| Crystal | Space group | Method | Result |
|---|---|---|---|
| tetragonal AlPdNbTi | P4mm, tetragonal | r2SCAN meta-GGA | Im ε_inter at ħω = 0.5 eV 76; Im ε_inter at ħω = 0.75 eV 57; Im ε_inter at ħω = 1 eV 43; Im ε_inter at ħω = 1.25 eV 38; Im ε_inter at ħω = 1.5 eV 35; Im ε_inter at ħω = 2 eV 23 |
| monoclinic Sc4GePTe2 | P2/m, monoclinic | r2SCAN meta-GGA | Im ε_inter at ħω = 3 eV 11; Im ε_inter at ħω = 5 eV 8.5 |